Computed values

Calculations on the NiAs-type chromium antimonide(10$\bar{1}$0) surface [P6$_{3}$/mmc] (3.5 Å thick layer) with DFT (PBE) yield a mean nearest-neighbour (NN) spacing of 2.688 angstrom, a vertical distance between the film's topmost and bottommost nuclei of 2.018 angstrom and a closest atom–atom distance of 2.688 angstrom.
Calculations on NbMoB4 [P6/mmm] with DFT (PBEsol) (remark: without LO-TO splitting) yield a highest Γ-point phonon frequency of 823 cm-1.
Calculations on monoclinic In$_{2}$Ga$_{3}$AlAsP$_{5}$ [Cm] with rSCAN yield a m$_{e}$* of 0.21 mₑ.
With PET-OMAD-S (machine-learned potential), we obtain for the orthorhombic MgZnO$_{2}$(010) surface [Cmmm] (7.9 Å thick layer) a surface energy per unit area of 3.26 J m⁻².